DFT results

PdIrGe$_4$ [#123], fixed IrNiGe$_4$ cell; BLYP; density of states within about 0.2 eV of the Fermi level 0.259 states/eV per atom
Al$_2$Ga$_2$BP$_5$ [#160]; HSE06; energy of formation -0.43 eV/atom
In$_2$AlB$_2$As$_5$ [#8]; GGA-PBEsol; energy of formation 0.01 eV/atom
RbBrF6 [R-3m]; AM05; calculated band gap 4.17 eV